## W2SnS3Se3 [Cm], +1.6% biaxial strain in the (001) plane
r2SCAN+D3(BJ) results
mean atomic volume: 21.5 Å³/atom

## Mo3NbSe7Te [P3m1, #156], at 4.5 GPa
SCAN+rVV10 results
theoretical band-gap energy: 0.00 eV

## NiCoIr2 [I-4m2, #119]
r2SCAN meta-GGA results
remark: doubtful: a missing or small moment may come from starting with too little spin, or none
electronic density of states near the Fermi level (within about 0.2 eV): 1.140 states/eV per atom
average Fermi velocity: 3.415 10⁵ m/s

## TiNbSe4 [P2/m]
LDA (VWN) results
electronic density of states near the Fermi level (within about 0.2 eV): 0.520 states/eV per atom